With HSE06, we obtain for a neutral vacant Bi site (Vac(Bi)) (next to 2 Bi and 10 In) in In13Bi3 intermetallic (space group Amm2) (32-atom cell) a D(E) averaged from about 0.4 eV below to about 0.4 eV above E_F of 0.411 states/eV per atom. Calculations on NiPt2Ag5 (space group Cmmm) with SevenNet-l3i5 (machine-learned potential) yield a transverse wave speed c_T in a polycrystalline solid of 1.570 km s⁻¹ and a Debye temperature (elastic) of 207.5 K. Calculations on a neutral B-on-Ni antisite (12-fold site) in Ni6BSi2 (space group P31m) (27-atom cell) with optB88-vdW yield a D(E) averaged from about 0.4 eV below to about 0.4 eV above E_F of 0.320 states/eV per atom. Calculations on LaAu2ZnGa (space group F222) with GGA-PBEsol yield a cell volume per atom of 20.5 Å3/atom. With PET-OMAD-S (machine-learned potential), we obtain for Y6As4PBi (space group C2/m) a transverse wave speed c_T in a polycrystalline solid of 2.762 km s⁻¹ and a Debye temperature (elastic) of 314.3 K. Calculations on Nb15ReRh16 intermetallic (space group I4/mmm) with r²SCAN yield a D(E) averaged from about 0.4 eV below to about 0.4 eV above E_F of 0.755 states/eV per atom. With HSE06, we obtain for Li4V4Os4SnPb3 (space group P-43m) a mass density of 11.89 g/cm^3, an average nearest-neighbor distance ⟨d_NN⟩ of 2.683 Å, a lattice constant a of 6.231 Å, an average distance between Sn and its 8 nearest neighbours of 2.670 Å and an average distance between Pb and its 8 nearest neighbours of 2.707 Å. With r²SCAN, we obtain for the (11-20) surface plane of indium chromium oxide (InCrO2) (space group R-3m) (7.5 Å film) a specific surface energy of 1.72 J m-2.